ωB97X-D3(BJ) predicts that the gas-phase oxidative addition Ir(EtCp)(CO) + SiH2Cl2 → IrH(SiHCl2)(EtCp)(CO) has an atomic charge of Ir in the first reactant from Hirshfeld population analysis of 0.02 e, a Si–H bond length (reacting bond, second reactant) of 1.47 angstrom, a BO_Mayer(Si–H) of the reacting bond in reactant 2 of 0.94 and a Hirshfeld charge on Si in the second reactant of 0.35 e.